DFT results

| Compound | Case | Theory | Remark | Transition-state energy relative to the gas-phase reactant [eV] |
|---|---|---|---|---|
| the reaction HCHO* → HCO* + H* on Mo(110) precovered with 4.5 N(CH3)2 per nm² | 1.12 nm² cell | RPBE//rev-vdW-DF2 | the layer rearranges into a higher form than its reference, and a lower one may exist; any barrier to entering the layer is left out | -0.17 |
| reaction Ru(CH2CHCHCH2)(PhEt)* → Ru(cyclo[C(CH2CH2)CHCHCHCHCH])(CH2CHCHCH2)* + H* on Ru(10-15) precovered with 11.8 H per nm² | 1.69 nm² cell, PhEt: ethylbenzene | optB88-vdW//rev-vdW-DF2 | the same calculation in rev-vdW-DF2 missed its lab check on clean surfaces' barriers | -1.59 |
| CH₃OH* dissociation to CH₃O* and H* on the Ir(111) surface with 1.9 preadsorbed EtCp ligands per nm² | 1.61 nm² surface supercell | rev-vdW-DF2 | this method missed its lab check on clean surfaces' barriers; any barrier to entering the layer is left out | 0.06 |